Simulation summary

Within PBEsol, SiGeO₄ [Cm, #8] is found to have an E_f of -2.2 eV per atom.